Computed values

| Crystal | Symmetry | Case | experiment | Functional | Remark | Theoretical bandgap energy [eV] |
|---|---|---|---|---|---|---|
| theta-Al<sub>2</sub>O<sub>3</sub> | - | +1.6% uniaxial strain along [100] | unstrained Al2O3 (θ, C2/m): band gap = 7.4 eV | HSE06 | - | 6.53 |
| RhPdAs | F-43m | on the lattice of RhNiAs | - | HSEsol+SOC | - | 0.00 |
| CSe2 | Cmce | at 3 GPa | - | PBEsol+D3(BJ) | - | 0.83 |
| Cd<sub>3</sub>STe<sub>2</sub> | Cm | - | - | PBEsol | doubtful: the gap is so narrow that the bands may be crossed or inverted | 0.11 |